HSE06+SOC gives the Ge/SiGe (81.25% Ge) heterojunction (substrate: Si(110)) an electron barrier from the first layer into the second of -0.00990 eV, a hole barrier from the first layer into the second of 0.218 eV, a calculated first layer's gap of 0.173 eV and a calculated second layer's gap of 0.381 eV.
HSE06+SOC predicts that the InGaAs (43.75% In)/InAsP (18.75% P) heterojunction (substrate: InP(001)) has an electron barrier from the first layer into the second of -0.0864 eV, a hole barrier from the first layer into the second of -0.0304 eV, a calculated first layer's gap of 0.627 eV and a calculated second layer's gap of 0.511 eV.
HSE06+SOC predicts that the In0.1875Al0.5Ga0.3125As/In0.375Ga0.625As0.8125Sb0.1875 heterojunction (substrate: InP(001)) has an electron barrier from the first layer into the second of -0.496 eV, a hole barrier from the first layer into the second of -0.390 eV, a calculated first layer's gap of 1.39 eV and a calculated second layer's gap of 0.505 eV.
HSE06+SOC predicts that the In0.125Al0.5625Ga0.3125N/GaN heterojunction (substrate: GaN(0001)) has an electron barrier from the first layer into the second of -0.241 eV, a calculated first layer's gap of 3.78 eV and a calculated second layer's gap of 3.22 eV.
HSE06+SOC gives GaAs/In0.0625Al0.3125Ga0.625P on GaAs(110) an electron barrier from the first layer into the second of 0.148 eV, a hole barrier from the first layer into the second of 0.527 eV, a calculated first layer's gap of 1.30 eV and a calculated second layer's gap of 1.98 eV.
HSE06+SOC gives the ZnCdSe (43.75% Zn)/Cd0.4375Mg0.5625S0.625Se0.375 heterojunction (substrate: InP(001)) an electron barrier from the first layer into the second of 0.460 eV, a hole barrier from the first layer into the second of 0.674 eV, a calculated first layer's gap of 1.68 eV and a calculated second layer's gap of 2.82 eV.
HSE06+SOC gives the InAlSb (68.75% In)/InSb heterojunction (substrate: InSb(001)) an electron barrier from the first layer into the second of -0.314 eV, a hole barrier from the first layer into the second of -0.0568 eV, a calculated first layer's gap of 0.448 eV and a calculated second layer's gap of 0.0771 eV.
HSE06+SOC gives the In0.1875Al0.0625Ga0.75Sb/AlGaSb (43.75% Al) heterojunction (substrate: AlSb(110)) an electron barrier from the first layer into the second of 0.370 eV, a hole barrier from the first layer into the second of 0.194 eV, a calculated first layer's gap of 0.490 eV and a calculated second layer's gap of 1.05 eV.
HSE06+SOC gives the Si0.5625Ge0.34375Sn0.09375/SiGe (43.75% Ge) heterojunction (substrate: Si0.5625Ge0.4375(001)) an electron barrier from the first layer into the second of 0.00924 eV, a hole barrier from the first layer into the second of 0.208 eV, a calculated first layer's gap of 0.764 eV and a calculated second layer's gap of 0.981 eV.
HSE06+SOC predicts that Zn0.125Cd0.875Se/CdSe on GaSb(110) has an electron barrier from the first layer into the second of -0.0163 eV, a hole barrier from the first layer into the second of 0.00959 eV, a calculated first layer's gap of 1.40 eV and a calculated second layer's gap of 1.39 eV.
HSE06+SOC gives the ZnO/MgZnO (18.75% Mg) heterojunction (substrate: In0.375Al0.625N(0001)) an electron barrier from the first layer into the second of 0.245 eV, a calculated first layer's gap of 2.48 eV and a calculated second layer's gap of 2.87 eV.
HSE06+SOC predicts that the Ge/Si0.5Ge0.375Sn0.125 heterojunction (substrate: Si0.3125Ge0.6875(001)) has an electron barrier from the first layer into the second of -0.171 eV, a hole barrier from the first layer into the second of 0.251 eV, a calculated first layer's gap of 0.699 eV and a calculated second layer's gap of 0.779 eV.